Simulation summary

At the DFT (r2SCAN) level, MnFe6Pt [Pmm2] shows a total magnetic moment per atom of 2.4 Bohr magnetons per atom.
According to DFT (PBEsol), Hf2CuPd [P2_1/m] ((2+2) SL) has a D(E) averaged from about 0.4 eV below to about 0.4 eV above EF of 0.552 states/eV per atom.
According to DFT (r2SCAN), SrInBi2 [P4/mmm] has a D(E) averaged from about 0.4 eV below to about 0.4 eV above EF of 0.395 states/eV per atom.
At the DFT (r2SCAN) level, InCl [Fm-3m] (remark: doubtful: it includes the strain energy of another functional's geometry) shows an E_f of -0.9 eV atom⁻¹. Experimentally, InCl (P213) has a formation enthalpy of -186.2 kJ/mol (298.15 K).
According to DFT (r2SCAN), Ti2TaMoGeSi [P4mm] ((1+1) SL) has a D(E) averaged from about 0.4 eV below to about 0.4 eV above EF of 0.620 states/eV per atom.
According to hybrid DFT (HSE06), CoAgCu4 [Amm2] ((1+1) SL) has a D(E) averaged from about 0.4 eV below to about 0.4 eV above EF of 0.248 states/eV per atom, an electron spin polarization in an energy window around EF of -6.52 % and a largest local magnetic moment (spin contribution) of 1.957 μB.
At the BEEF-vdW level, Hf2Zr2MnFe3 [P4/mmm] (4 + 4 superlattice) (remark: doubtful: it includes the strain energy of another functional's geometry) shows an E_f of -0.2 eV atom⁻¹.
According to PET-MAD-S 1.6 (machine-learned potential), V4Pt [R-3m] has a V/N of 14 Å3/atom.
According to hybrid DFT (HSE06), RbBaP [F-43m] has a calculated E_gap of 1.6 eV.
At the DFT (PBEsol) level, CaMg2Sb2 [I4/mmm] shows an E_f of -0.5 eV atom⁻¹.
According to DFT (LDA), Fe2CoNi [Pmmm] (remark: doubtful) has a V/N of 10 Å3/atom.
At the HISS level, an isolated sheet of SnHgSe2 (remark: doubtful) shows an electron affinity of 4.3 eV.
According to SOGGA, Hf2C [P-3m1] has a D(E) averaged from about 0.4 eV below to about 0.4 eV above EF of 0.702 states/eV per atom.
At the MGGAC level, lautite (CuAsS) [Pnma] shows a calculated E_gap of 0.2 eV.
At the MACE-MPA-0 (machine-learned potential) level, TiNbC [P3m1] ((3+3) SL) shows a V/N of 14 Å3/atom.
According to DFT (PBEsol), AuInGeSe2S2 [C2] ((3+3) SL) has a V/N of 24 Å3/atom.